Simulation summary

* methylated amorphous SiO₂ with 2.8 × 10¹⁴ Si-CH₃/cm² and 1.4 × 10¹⁴ OH/cm² (SiOCH model), reaction O-H* + Ru(EtCp)2 → O-Ru(EtCp)* + EtCpH (Ru(EtCp)2 = bis(ethylcyclopentadienyl)ruthenium) at a full inhibitor layer of butanoic acid (bound by nPrCOOH + OH* → C4H7O2* + H2O; 0.7 per nm²), supercell area 1.45 nm², p_gas = 10 Pa: transition-state theory on rev-vdW-DF2//r2SCAN+rVV10 (remark: not checked against measurements; one patch of a glass that a learned potential made; the slab may have a lower form; with estimated vibrations) Arrhenius activation energy of the reaction from the adsorbed state (250 °C) 2.27 eV, log10 of the rate constant of the reaction from the adsorbed state in s⁻¹ (250 °C) -8.6, log10 of the reverse rate constant in s⁻¹ (250 °C) 7.8, Arrhenius activation energy of desorption of the gaseous product (250 °C) 1.36 eV, log10 of the rate constant of desorption of the gaseous product in s⁻¹ (250 °C) 6.1, log10 of the reaction probability per collision (250 °C) -23.7
* amorphous Al2O3 with 7.2 OH per nm², reaction C3H9OSi* + H2 → C3H10OSi + H* at a full inhibitor layer of (dimethylamino)trimethylsilane (bound by SiMe3(NMe2) + H* → SiC3H9* + C2H7N; 2.7 per nm²), 1.11 nm² cell, gas at 10 Pa: transition-state theory on r2SCAN+rVV10 (remark: this method missed its lab check on layers' densities and losses; one patch of a glass that a learned potential made; the slab has a lower form) Arrhenius activation energy of the reaction from the adsorbed state (250 °C) 1.98 eV, log10 of the prefactor of the reaction from the adsorbed state in s⁻¹ (250 °C) 10.2, log10 of the rate constant of the reaction from the adsorbed state in s⁻¹ (250 °C) -8.9, log10 of the reverse rate constant in s⁻¹ (250 °C) 10.9, log10 of the reaction probability per collision (250 °C) -21.4
* amorphous HfO₂ with 6.7 OH/nm², reaction O-H* + SiH4 → O-SiH3* + H2, supercell area 1.19 nm², p_gas = 10 Pa: transition-state theory on optB88-vdW//r2SCAN+rVV10 (remark: r2SCAN+rVV10 missed its lab check on sticking probabilities; one patch of a glass that a learned potential made) Arrhenius activation energy of the reaction from the adsorbed state (250 °C) 0.76 eV, log10 of the rate constant of the reaction from the adsorbed state in s⁻¹ (250 °C) 3.9, log10 of the reverse rate constant in s⁻¹ (250 °C) -0.3, log10 of the reaction probability per collision (250 °C) -7.3
* a-Si₃N₄ with an areal density of 4.3 per nm² for NH₂ and 4.3 per nm² for NH, reaction N-H* + Ru(tmm)(CO)3 → N-Ru(CO)3(tmm·H)* (Ru(tmm)(CO)3 = tricarbonyl(trimethylenemethane)ruthenium) at a full inhibitor layer of dichlorodimethylsilane (bound by SiMe2Cl2 + H* → SiC2H6Cl* + HCl; 2.6 per nm²), less one molecule per cell,, supercell area 1.16 nm², p_gas = 10 Pa: transition-state theory on r2SCAN+rVV10 (remark: not checked against measurements; from a constrained structure, not a true saddle; its edge-sharing tetrahedra may be unusually reactive; one patch of a glass that a learned potential made; the slab has a lower form; the true top may be higher; with estimated vibrations) Arrhenius activation energy of the reaction from the adsorbed state (250 °C) 1.16 eV, log10 of the prefactor of the reaction from the adsorbed state in s⁻¹ (250 °C) 13.2, log10 of the rate constant of the reaction from the adsorbed state in s⁻¹ (250 °C) 2.0, log10 of the reverse rate constant in s⁻¹ (250 °C) 7.1, log10 of the forward rate per site in s⁻¹, ignoring the reverse reaction (250 °C) -6.8
* bare Mo(110) slab, reaction IiPr → C9H15N2* + H* (by C-H scission; IiPr = 1,3-diisopropylimidazol-2-ylidene), supercell area 1.12 nm², p_gas = 10 Pa: transition-state theory on rev-vdW-DF2//r2SCAN+rVV10 (remark: this method missed its lab check on sticking probabilities) Arrhenius activation energy of the reaction from the adsorbed state (250 °C) 0.58 eV, log10 of the rate constant of the reaction from the adsorbed state in s⁻¹ (250 °C) 6.7, log10 of the reverse rate constant in s⁻¹ (250 °C) 2.6, log10 of the reaction probability per collision (250 °C) 0.0
* bare Ru(0001) slab, reaction SiMe3Cl → C3H8ClSi* + H* (by C-H scission; SiMe3Cl = chlorotrimethylsilane), supercell area 1.01 nm², p_gas = 10 Pa: transition-state theory on r2SCAN+rVV10 (remark: this method missed its lab check on sticking probabilities) Arrhenius activation energy of the reaction from the adsorbed state (250 °C) 0.40 eV, log10 of the prefactor of the reaction from the adsorbed state in s⁻¹ (250 °C) 12.4, log10 of the rate constant of the reaction from the adsorbed state in s⁻¹ (250 °C) 8.5, log10 of the reverse rate constant in s⁻¹ (250 °C) 1.6, log10 of the reaction probability per collision (250 °C) -0.2
* TiN(111), with a full layer of O in the places of the next N, and H on one O in three, carrying the product of Mo(CO)6 → Mo(CO)5* + CO, reaction Mo(CO)5* + H2 → Mo(CO)5(H2) (which leaves the surface), supercell area 0.93 nm², p_gas = 10 Pa: transition-state theory on r2SCAN+rVV10 (remark: not checked against measurements; the precursor's own reaction is doubtful) Arrhenius activation energy of the reaction from the adsorbed state (250 °C) 0.89 eV, log10 of the prefactor of the reaction from the adsorbed state in s⁻¹ (250 °C) 12.2, log10 of the rate constant of the reaction from the adsorbed state in s⁻¹ (250 °C) 3.6, log10 of the reverse rate constant in s⁻¹ (250 °C) 7.8, log10 of the reaction probability per collision (250 °C) -9.5
* bare Cu(111) slab, reaction TaCl5 → TaCl4* + Cl*, supercell area 0.88 nm², p_gas = 10 Pa: transition-state theory on optB88-vdW//r2SCAN+rVV10 (remark: r2SCAN+rVV10 missed its lab check on sticking probabilities) Arrhenius activation energy of the reaction from the adsorbed state (250 °C) 0.23 eV, log10 of the rate constant of the reaction from the adsorbed state in s⁻¹ (250 °C) 10.2, log10 of the reverse rate constant in s⁻¹ (250 °C) 7.0, log10 of the forward rate per site in s⁻¹, ignoring the reverse reaction (250 °C) 4.1
* Si(100)-(2×1), with one OH and one H on each dimer, and every OH on the same side of the row, reaction OH* + aniline → NHPh* + H2O, 1.18 nm² cell, gas at 10 Pa: transition-state theory on r2SCAN+rVV10 (remark: this method missed its lab check on sticking probabilities; with estimated vibrations) Arrhenius activation energy of the reaction from the adsorbed state (250 °C) 1.51 eV, log10 of the prefactor of the reaction from the adsorbed state in s⁻¹ (250 °C) 12.0, log10 of the rate constant of the reaction from the adsorbed state in s⁻¹ (250 °C) -2.5, log10 of the reverse rate constant in s⁻¹ (250 °C) 2.0, log10 of the reaction probability per collision (250 °C) -13.9
* bare W(110), reaction HfCp(NMe2)3 → C11H22HfN3* + H* (by C-H scission; HfCp(NMe2)3 = (cyclopentadienyl)tris(dimethylamido)hafnium) at a full inhibitor layer of HCOOH (bound by HCOOH → CHO2* + ½ H2; 7.4 per nm²), less one molecule per cell,, 1.48 nm² cell, gas at 10 Pa: transition-state theory on rev-vdW-DF2//r2SCAN+rVV10 (remark: not checked against measurements; with estimated vibrations) Arrhenius activation energy of the reaction from the adsorbed state (250 °C) 0.85 eV, log10 of the rate constant of the reaction from the adsorbed state in s⁻¹ (250 °C) 0.1, log10 of the reaction probability per collision (250 °C) -11.9
* Cu₂O(100) with a bridging OH density of 5.6 nm⁻², as a model of the native oxide on Cu, reaction O-H* + Ta(NMe2)5 → O-Ta(NMe2)4* + HNMe2 (Ta(NMe2)5 = pentakis(dimethylamido)tantalum), supercell area 1.43 nm², p_gas = 10 Pa: transition-state theory on rev-vdW-DF2//r2SCAN+rVV10 (remark: this method missed its lab check on sticking probabilities) Arrhenius activation energy of the reaction from the adsorbed state (250 °C) 0.27 eV, log10 of the rate constant of the reaction from the adsorbed state in s⁻¹ (250 °C) 8.4, log10 of the reverse rate constant in s⁻¹ (250 °C) 4.3, log10 of the reaction probability per collision (250 °C) -3.0
* hydroxylated ZrO₂(1̄11) in the monoclinic phase, with 4.5 bridging OH/nm², reaction Ru(dmbd)(CO)3 → Ru(dmbd)(CO)2* + CO (Ru(dmbd)(CO)3 = tricarbonyl(2,3-dimethylbutadiene)ruthenium), supercell area 1.33 nm², p_gas = 10 Pa: transition-state theory on rev-vdW-DF2//r2SCAN+rVV10 (remark: this method missed its lab check on sticking probabilities) Arrhenius activation energy of the reaction from the adsorbed state (250 °C) 1.43 eV, log10 of the rate constant of the reaction from the adsorbed state in s⁻¹ (250 °C) -1.8, log10 of the reverse rate constant in s⁻¹ (250 °C) 11.3, log10 of the reaction probability per collision (250 °C) -13.7